Calculated properties

Ga6Cu6Ti(101) surface (space group Immm) | r2SCAN meta-GGA (remark: on the TiCu2Ga2 side of (101), nearest to Cu and Ti) | barrier to splitting adsorbed NH3 in r2SCAN 1.02 eV | transition-state energy for splitting NH3 in r2SCAN -0.14 eV | energy of NH3's fragments side by side in r2SCAN -1.03 eV
AlFeMn2(112) surface (space group Imm2) | r2SCAN meta-GGA (remark: on the second side of (112), nearest to Fe and Mn) | barrier to splitting adsorbed NH3 in r2SCAN 0.76 eV | barrier to splitting gaseous NH3 in r2SCAN 0.04 eV | energy of NH3's fragments side by side in r2SCAN -1.11 eV | transition-state energy for splitting NH3 in r2SCAN 0.04 eV
SrBaGe(100) surface (space group Pnma) | r2SCAN meta-GGA (remark: on (100), N next to Ba and Sr, H to Ba, Ge and Sr) | barrier to splitting adsorbed NH3 in r2SCAN 0.65 eV | transition-state energy for splitting NH3 in r2SCAN -0.03 eV
CoCaSi2(010) surface (space group Cmcm) | r2SCAN meta-GGA (remark: on the first side of (010), N next to Ca, H to Ca and Si) | barrier to splitting adsorbed NH3 in r2SCAN 0.69 eV | transition-state energy for splitting NH3 in r2SCAN -0.13 eV
L21 GaHfNi2(110) surface | r2SCAN meta-GGA (remark: on (110), N next to Hf, H to Hf and Ni) | barrier to splitting adsorbed NH3 in r2SCAN 0.80 eV | transition-state energy for splitting NH3 in r2SCAN -0.57 eV | energy of NH3's fragments side by side in r2SCAN -2.22 eV
Np2P2H (space group Ibam), (010) surface | r2SCAN meta-GGA (remark: on (010), N next to Np, H to Np and P) | barrier to splitting adsorbed NH3 in r2SCAN 1.26 eV | barrier to splitting gaseous NH3 in r2SCAN 0.47 eV | transition-state energy for splitting NH3 in r2SCAN 0.47 eV
ZnGa2SiAs4 (space group I-42m), (102) surface | r2SCAN meta-GGA (remark: on (102), N next to Si, H to As) | barrier to splitting adsorbed NH3 in r2SCAN 0.86 eV | transition-state energy for splitting NH3 in r2SCAN -0.68 eV | energy of NH3's fragments side by side in r2SCAN -1.32 eV
Sc5As3Se2 (space group P-3m1), (10-12) surface | r2SCAN meta-GGA (remark: on (10−12), N next to Sc, H to As and Sc) | barrier to splitting adsorbed NH3 in r2SCAN 0.97 eV | transition-state energy for splitting NH3 in r2SCAN -0.22 eV | energy of NH3's fragments side by side in r2SCAN -0.86 eV
GaY4Te3(010) surface (space group Cmcm) | r2SCAN meta-GGA (remark: on (010), next to Y) | barrier to splitting adsorbed NH3 in r2SCAN 1.98 eV | barrier to splitting gaseous NH3 in r2SCAN 1.15 eV | transition-state energy for splitting NH3 in r2SCAN 1.15 eV
Sr2LaIn5As6 (space group P3m1), (11-20) surface | r2SCAN meta-GGA (remark: on (11−20), N next to La and Sr, H to As and La) | barrier to splitting adsorbed NH3 in r2SCAN 0.76 eV | transition-state energy for splitting NH3 in r2SCAN -0.32 eV
HfSm2N3(131) surface (space group C2/c) | r2SCAN meta-GGA (remark: on (131), N next to Hf, H to Hf, N and Sm) | barrier to splitting adsorbed NH3 in r2SCAN 0.33 eV | transition-state energy for splitting NH3 in r2SCAN -0.49 eV
Hf8YCaC3N7(113) surface (space group P2/m) | r2SCAN meta-GGA (remark: on (113), N next to Y, H to Ca, N and Y) | barrier to splitting adsorbed NH3 in r2SCAN 0.52 eV | transition-state energy for splitting NH3 in r2SCAN -0.39 eV
VAl23Te14S22(010) surface (space group P1) | r2SCAN meta-GGA (remark: on the second side of (010), N next to Al, H to Te) | barrier to splitting adsorbed NH3 in r2SCAN 1.35 eV | transition-state energy for splitting NH3 in r2SCAN -0.58 eV | energy of NH3's fragments side by side in r2SCAN -0.98 eV
ThGeO(105) surface (space group I41/amd) | r2SCAN meta-GGA (remark: on (105), N next to Th, H to Ge and Th) | barrier to splitting adsorbed NH3 in r2SCAN 0.77 eV | transition-state energy for splitting NH3 in r2SCAN -0.28 eV
LaCo2AsN (space group Cmcm), (112) surface | r2SCAN meta-GGA (remark: on (112), nearest to La and N) | barrier to splitting adsorbed NH3 in r2SCAN 0.79 eV | transition-state energy for splitting NH3 in r2SCAN -0.04 eV | energy of NH3's fragments side by side in r2SCAN -0.33 eV
HoNi4In (space group F-43m), (100) surface | r2SCAN meta-GGA (remark: on (100), nearest to Ho and Ni) | barrier to splitting adsorbed NH3 in r2SCAN 0.76 eV | transition-state energy for splitting NH3 in r2SCAN -0.3 eV | energy of NH3's fragments side by side in r2SCAN -1.05 eV
SrBaAs2(10-10) surface (space group P-62m) | r2SCAN meta-GGA (remark: on (10−10), N next to Ba and Sr, H to As and Ba) | barrier to splitting adsorbed NH3 in r2SCAN 0.57 eV | transition-state energy for splitting NH3 in r2SCAN -0.27 eV
Ti2SrN3(010) surface (space group Immm) | r2SCAN meta-GGA (remark: on (010), N next to Sr, H to N and Sr) | barrier to splitting adsorbed NH3 in r2SCAN 0.51 eV | transition-state energy for splitting NH3 in r2SCAN -0.16 eV
Mg2BaAsN(112) surface (space group Cmcm) | r2SCAN meta-GGA (remark: on (112), N next to Mg, H to Ba, Mg and N) | barrier to splitting adsorbed NH3 in r2SCAN 0.19 eV | transition-state energy for splitting NH3 in r2SCAN -0.68 eV
ZrHf2C3(103) surface (space group Immm) | r2SCAN meta-GGA (remark: on (103), N next to Hf, H to C and Hf) | barrier to splitting adsorbed NH3 in r2SCAN 0.88 eV | transition-state energy for splitting NH3 in r2SCAN 0 eV
Al7Ga8Ge2SiAs14(001) surface (space group Cm) | r2SCAN meta-GGA (remark: on the Ga2Al2GeAs3 side of (001), N next to Al, H to Ge) | barrier to splitting adsorbed NH3 in r2SCAN 0.98 eV | energy of NH3's fragments side by side in r2SCAN -0.96 eV | transition-state energy for splitting NH3 in r2SCAN -0.6 eV
Al2Zn2Cu6HfSi2(010) surface (space group Immm) | r2SCAN meta-GGA (remark: on the HfZn2Si2 side of (010), N next to Hf, H to Hf and Zn) | barrier to splitting adsorbed NH3 in r2SCAN 1.08 eV | transition-state energy for splitting NH3 in r2SCAN -0.22 eV
Ti6CN5(131) surface (space group C2/m) | r2SCAN meta-GGA (remark: on (131), N next to Ti, H to N and Ti) | barrier to splitting adsorbed NH3 in r2SCAN 0.99 eV | barrier to splitting gaseous NH3 in r2SCAN 0.27 eV | transition-state energy for splitting NH3 in r2SCAN 0.27 eV
CoLaGe2(131) surface (space group Cmcm) | r2SCAN meta-GGA (remark: on (131), nearest to Co) | barrier to splitting adsorbed NH3 in r2SCAN 0.74 eV | transition-state energy for splitting NH3 in r2SCAN -0.1 eV | energy of NH3's fragments side by side in r2SCAN -1.26 eV
perovskite TiYO3(100) surface (space group Pnma) | r2SCAN meta-GGA (remark: on (100), N next to Ti and Y, H to O and Y) | barrier to splitting adsorbed NH3 in r2SCAN 0.41 eV
Ta2Hf3C5(10-110) surface (space group R-3m) | r2SCAN meta-GGA (remark: on (1 0 −1 10), N next to Hf, H to C and Hf) | barrier to splitting adsorbed NH3 in r2SCAN 0.94 eV | transition-state energy for splitting NH3 in r2SCAN -0.05 eV
La5CTe4(001) surface (space group I4/m) | r2SCAN meta-GGA (remark: on (001), N next to La, H to C and La) | barrier to splitting adsorbed NH3 in r2SCAN 0.42 eV | transition-state energy for splitting NH3 in r2SCAN -0.43 eV
Mo7Se8(10-11) surface (space group P31) | r2SCAN meta-GGA (remark: on the second side of (10−11), next to Mo) | barrier to splitting adsorbed NH3 in r2SCAN 0.98 eV | transition-state energy for splitting NH3 in r2SCAN -0.43 eV | energy of NH3's fragments side by side in r2SCAN -0.95 eV
CaHf4CN4 (space group R-3m), (0001) surface | r2SCAN meta-GGA (remark: on (0001), N next to Ca, H to Ca and N) | barrier to splitting adsorbed NH3 in r2SCAN 0.75 eV | transition-state energy for splitting NH3 in r2SCAN -0.26 eV
Al3Be2As3Te2(010) surface (space group Imm2) | r2SCAN meta-GGA (remark: on (010), N next to Be, H to As) | barrier to splitting adsorbed NH3 in r2SCAN 1.82 eV | barrier to splitting gaseous NH3 in r2SCAN 0.35 eV | energy of NH3's fragments side by side in r2SCAN 0.21 eV | transition-state energy for splitting NH3 in r2SCAN 0.35 eV
Nb2Sc2N5H(30-1) surface (space group C2) | r2SCAN meta-GGA (remark: on (30−1), N next to Sc, H to N and Sc) | barrier to splitting adsorbed NH3 in r2SCAN 0.42 eV | transition-state energy for splitting NH3 in r2SCAN -0.46 eV
LiSrAs (space group Pnma), (210) surface | r2SCAN meta-GGA (remark: on (210), N next to Li and Sr, H to As, Li and Sr) | barrier to splitting adsorbed NH3 in r2SCAN 0.76 eV | transition-state energy for splitting NH3 in r2SCAN -0.07 eV